Simulation summary

crystal  space group  theory  remark  highest optical phonon frequency at Γ [1/cm]
Ag2HgSnSe2Te2  Fmm2  r2SCAN  without LO-TO splitting  205